DFT results

Crystal  Method  Length of the breaking C-H bond in the transition state [angstrom]  Hydrogen-oxygen distance in the activated complex (bond being formed) [angstrom]  TS imaginary mode frequency with a frozen slab (absolute value) [1/cm]  q_Bader(ads) at the TS [e]  Zero-point energy correction to the forward activation energy [eV]
the reaction cyclo[C(CH)CHCHCHCH]* + O* → cyclo[C(C)CHCHCHCH]* + OH* on Ru(0001)  rev-vdW-DF2  1.45  1.26  1564  -1.39  -0.14